Task: estimate the DFT (PBEsol) result for Al3P2Sb (P3m1) (-1.6% [11-20] uniaxial strain) (remark: without LO-TO splitting).
Answer: highest Γ-point phonon frequency 427 cm⁻¹